Simulation summary

crystal, symmetry, functional, bulk modulus [GPa], observed
HfZrTi2N4O2, "P1, No. 1", SevenNet-l3i5 (machine-learned potential), 201, -
Ti2SnGeO8, "P-1, No. 2", MACE-MPA-0 (machine-learned potential), 193, -
Ga4Te3S, Cm, r2SCAN+D3(BJ), 26, -
cubic AlP, -, CHGNet 0.3.0 (machine-learned potential), 94, bulk modulus 95 GPa
Mg2Cd2HgTe2Se3, "P1, No. 1", PET-OMat-S+D3(BJ) (machine-learned potential), 44, -
Os4GeSn3, "R3, No. 146", MACE-MPA-0 (machine-learned potential), 176, -
Ge3As4, P-43m, r2SCAN, 55, -
InGa3PAs2Sb, "Pm, No. 6", MACE-MPA-0 (machine-learned potential), 52, -
bcc Ta, -, PBE, 197, "bulk modulus 200 GPa (298 K, isothermal)"
Hf3SeS5, "P31m, No. 157", rev-vdW-DF2, 42, -
Ca2Pt3O8, R-3m, PBE, 119, -
Co2PtNi3Si6, "Pm, No. 6", SevenNet-l3i5 (machine-learned potential), 185, -
SnGe2SeTe2, "P3m1, No. 156", PBEsol, 45, -
Zn2HfGeO6, "R3, No. 146", MACE-MPA-0 (machine-learned potential), 165, -
Si2SnGe, "P-4m2, No. 115", r2SCAN, 73, -
Hf4ZrTiN6, "C2/m, No. 12", PET-OMat-S (machine-learned potential), 247, -